{"compound": "Y3N2S", "space_group": "P-3m1", "method": "PBEsol", "volume [Å³ per atom]": 16.2}
{"compound": "K4Sr12Sn7Bi12", "space_group": "P-43n", "method": "r2SCAN+rVV10", "bulk modulus [GPa]": 23}